Calculated properties

Sr$_{2}$RuTaO$_{6}$ (C2/m, no. 12)
functional: r²SCAN
density: 7.30 g/cm³
energy above competing phases: 15 meV/atom
cohesive energy: 6.24 eV/atom
states at Fermi level: 0.27 per eV per atom

Sr$_{2}$Bi$_{2}$O$_{2}$S$_{3}$ (C2/m, no. 12)
functional: r2SCAN+rVV10
density: 5.93 g/cm³
cohesive energy: 4.39 eV/atom

CuPdF4 (C2/m)
functional: r²SCAN
density: 5.33 g/cm³
energy above competing phases: 8 meV/atom
cohesive energy: 3.53 eV/atom

BaMg$_{2}$Sn$_{2}$ (P4/nmm, no. 129)
functional: r²SCAN
density: 4.81 g/cm³
energy above competing phases: 10 meV/atom
cohesive energy: 2.96 eV/atom
states at Fermi level: 0.22 per eV per atom

CuAl2Se4 (I-42m)
functional: r2SCAN+rVV10
density: 4.48 g/cm³
energy above competing phases: 40 meV/atom
cohesive energy: 3.94 eV/atom
states at Fermi level: 0.56 per eV per atom

Cu$_{6}$TaNbTe$_{8}$ (P-4m2, no. 115)
functional: r²SCAN
density: 6.57 g/cm³
energy above competing phases: 0 meV/atom
cohesive energy: 3.84 eV/atom

Ga$_{3}$AlN$_{4}$ (Pmn2$_{1}$, no. 31)
functional: r²SCAN
density: 5.45 g/cm³
energy above competing phases: 2 meV/atom
cohesive energy: 4.80 eV/atom

BaCdGa$_{4}$O$_{8}$ (Imm2, no. 44)
functional: r²SCAN
density: 5.69 g/cm³
energy above competing phases: 22 meV/atom
cohesive energy: 4.80 eV/atom

V$_{6}$MnGa (Pm-3, no. 200)
functional: r²SCAN
density: 6.78 g/cm³
energy above competing phases: 27 meV/atom
cohesive energy: 4.43 eV/atom
states at Fermi level: 0.55 per eV per atom

CaBe2N2 (I4/mcm)
functional: r2SCAN+rVV10
density: 2.75 g/cm³
energy above competing phases: -91 meV/atom
cohesive energy: 5.23 eV/atom

H-NdBO$_{3}$
functional: r²SCAN
density: 5.52 g/cm³
energy above competing phases: 6 meV/atom

Pb$_{5}$Zr$_{3}$Ti$_{2}$O$_{15}$ (Cm, no. 8)
functional: r²SCAN
density: 7.89 g/cm³
energy above competing phases: 31 meV/atom
cohesive energy: 5.94 eV/atom

CdSe (P6$_{3}$mc, no. 186)
functional: r²SCAN
density: 5.52 g/cm³
energy above competing phases: -417 meV/atom
cohesive energy: 2.57 eV/atom
expt.: CdSe (wurtzite, P63mc): density 5.6738 g/cm³ (298 K, X-ray density)

LaCuSi (P6$_{3}$/mmc, no. 194)
functional: r²SCAN
density: 5.93 g/cm³
energy above competing phases: -41 meV/atom
cohesive energy: 4.83 eV/atom
states at Fermi level: 0.30 per eV per atom

TbScS$_{3}$ (Pnma, no. 62)
functional: r2SCAN+rVV10
density: 4.73 g/cm³
energy above competing phases: 2 meV/atom

MgGa2 (P6/mmm)
functional: r²SCAN
density: 5.02 g/cm³
energy above competing phases: 62 meV/atom
cohesive energy: 2.55 eV/atom
states at Fermi level: 0.31 per eV per atom